DFT results

At the rev-vdW-DF2 level, hcp xenon [P6_3/mmc, no. 194] shows a ρ_calc of 3.64 g/cc and an E_compound − E_competing phases of -160 meV per atom. As measured, Xe (fcc, Fm-3m) has a density of 3.78 g/cm³ (4 K).